First-principles data

monoclinic ZrTiC (C2/m, No. 12); r2SCAN meta-GGA; Ti–C nearest-neighbor distance 2.12 angstrom; Zr–C nearest-neighbor distance 2.29 angstrom
Ta5W4Au (P4/mmm); r2SCAN meta-GGA; bandwidth of hyperbolic dispersion 0.00 eV; average interband ε₂ between 800 and 2500 nm 50
monoclinic Sr2CePaO6 (P2_1/c, No. 14); r2SCAN meta-GGA; calculated Eg^dir 0.33 eV; calculated band gap in the presence of spin-orbit coupling 0.27 eV
tetragonal K4SiS4 (P4_2/nmc, No. 137); r²SCAN+rVV10; Pugh's ductility index (B/G) 2.35; speed of longitudinal sound waves 4.41 km s⁻¹; transverse elastic wave velocity vt 2.30 km s⁻¹; mean sound velocity vm 2.57 km s⁻¹; Debye temperature 253 K; κ_min 0.55 W/(m·K)
monoclinic VSbO2 (C2/m, No. 12); r²SCAN+U (remark: metallic, and in good metals electrons carry most of the heat); Pugh's ductility index (B/G) 2.58; speed of longitudinal sound waves 5.90 km s⁻¹; transverse elastic wave velocity vt 2.98 km s⁻¹; mean sound velocity vm 3.34 km s⁻¹; Debye temperature 415 K; κ_min 1.1 W/(m·K)
tetragonal Cs2RbHg2F7 (I4/mmm, No. 139); r²SCAN shifted to the HSE06 gap; long-wavelength index of refraction 1.60; electronic dielectric constant 2.57; refractive index at 589 nm 1.63; static electronic birefringence 0.003; double refraction for 589 nm light 0.001; Abbe number 38
monoclinic ScHf5P6 (C2/m, No. 12); r2SCAN meta-GGA; E_f -1.44 eV atom⁻¹
monoclinic Pb2VO(PO4)2 (P2_1/c, No. 14); r²SCAN+U; E_hull 0.0 meV per atom; ρ 5.78 g/cm³; SOC-corrected formation energy -2.248 eV atom⁻¹
C16H16N4O4 (P-1); r²SCAN+rVV10; C44 21.5 GPa; C55 28.6 GPa; C66 37.0 GPa; C14 23.9 GPa; C15 40.0 GPa; C16 44.6 GPa
hexagonal Zr6CoSi2 (P-62m, No. 189); r2SCAN meta-GGA; C11 205 GPa; C12 68.3 GPa; C13 109 GPa; C33 154 GPa; C44 68.4 GPa
tetragonal Cs3ReH8 (I-42m, No. 121); r²SCAN shifted to the HSE06 gap; photon energy hν at the 1 per micron onset of direct absorption 3.13 eV; calculated blueshift of the absorption onset from the bandgap 0.20 eV; photon energy hν at the 10 per micron onset of direct absorption 3.33 eV; α_dir(589 nm) 0.00 per μm; theoretical maximum power conversion efficiency of a 0.5 μm thick solar cell from direct absorption 3.3 %
cubic ScCu3 (Pm-3n, No. 223); r2SCAN meta-GGA; Vzz(Sc) 0.00 ×10²¹ V/m²; Vzz(Cu) -3.34 ×10²¹ V/m²; EFG asymmetry parameter η at the Cu site 0.00; unsigned quadrupole coupling constant (QCC) of Cu 17.7 MHz; Cu NQR frequency ν_NQR (highest line) 8.87 MHz
orthorhombic Yb3CoSn6 (Cmcm, No. 63); r2SCAN meta-GGA; ytterbium 5d density of states at the Fermi energy per eV per ytterbium atom 0.33; ytterbium 4f density of states at the Fermi energy per eV per ytterbium atom 0.75; cobalt 3d density of states at the Fermi energy per eV per cobalt atom 0.65; tin 5s density of states at the Fermi energy per eV per tin atom 0.029; tin 5p density of states at the Fermi energy per eV per tin atom 0.22
orthorhombic Ta3Ru4Cu (Pmmm, No. 47); r2SCAN meta-GGA; E_f -0.35 eV atom⁻¹
hexagonal Ti4SnSbN2 (P-6m2, No. 187); r2SCAN meta-GGA; CIELAB lightness 77; a* 1; color parameter b* 1; chroma (C*ab) 2
orthorhombic ordered Zr0.5Ti0.5Nb7 (Cmmm, No. 65); r2SCAN meta-GGA; imaginary part of the interband dielectric function at 0.5 eV 125; imaginary part of the interband dielectric function at 0.75 eV 50; imaginary part of the interband dielectric function at 1 eV 25; imaginary part of the interband dielectric function at 1.25 eV 19; imaginary part of the interband dielectric function at 1.5 eV 16; imaginary part of the interband dielectric function at 2 eV 16
rhombohedral Rb2Pd2Hg (R-3m, No. 166); r²SCAN+rVV10; density of states at the Fermi level with spin-orbit coupling 0.43 per eV per atom
HoCrO4 (I4122); r²SCAN+U; Bader volume averaged over Ho sites 12.5 Å3; Bader volume averaged over Cr sites 7.6 Å3; Bader volume averaged over O sites 14.4 Å3
TiCo4Al (F-43m); r2SCAN meta-GGA; E_f -0.24 eV atom⁻¹
monoclinic C19H13IN2O2 (P2_1, No. 4); r²SCAN+rVV10; calculated Eg^dir (with SOC) 2.74 eV
Li3VO4 (Pnma); r²SCAN shifted to the HSE06 gap; photon energy hν at the 1 per micron onset of direct absorption 5.64 eV; calculated blueshift of the absorption onset from the bandgap 0.00 eV; photon energy hν at the 10 per micron onset of direct absorption 5.69 eV; α_dir(589 nm) 0.00 per μm; theoretical maximum power conversion efficiency of a 0.5 μm thick solar cell from direct absorption 0.0 %
hexagonal VRuAs (P-62m, No. 189); r2SCAN meta-GGA; average Bader charge of V 1.16 e; average Bader charge of Ru -0.43 e; average Bader charge of As -0.73 e
monoclinic V2MnPd6 (C2/m, No. 12); r2SCAN meta-GGA; plasma frequency 2.94 eV; Fermi velocity vF (rms) 2.30 ×10⁵ m/s; figure of merit ρ0λ 16.3 ×10⁻¹⁶ Ω m²; plasma frequency along the direction where it is lowest 2.72 eV; highest plasma frequency ωp in any direction 3.18 eV; electrical resistivity times electron mean free path (ρ·λ) for transport along the best axis 14.6 ×10⁻¹⁶ Ω m²
monoclinic C6H8N4O6S2 (C2/c, No. 15); r²SCAN+rVV10; N 2p electron count per atom (filled states) 3.4; band center ε_2p − E_VBM of occupied N states -6.69 eV; S 3p electron count per atom (filled states) 1.8; band center ε_3p − E_VBM of occupied S states -6.73 eV